Simulation summary

* the transition state of the gas-phase abstraction Nb((CH3)3CN)(N(CH3)2)3 + OH → Nb(CH3C(CH2)(CH3)N)(N(CH3)2)3 + H2O, doublet path: ωB97X-D3(BJ) absolute frequency of the imaginary mode 1111 cm-1, overall charge on the first reactant's atoms by Hirshfeld (stockholder) partitioning 0.13 e, α minus β electron population on the first reactant's atoms 0.40
* transition state for the gas-phase ligand-exchange reaction SiH₃Br + AlH₃ → SiH₄ + AlH₂Br, singlet-state reaction: ωB97X-D3(BJ) absolute frequency of the imaginary mode 243 cm-1, internuclear distance R(Si–Al) of the additional bond between the two reactant fragments 2.96 Å, Mayer bond index of the additional Si–Al bond joining the two reactants 0.19, overall charge on the first reactant's atoms by Hirshfeld (stockholder) partitioning 0.06 e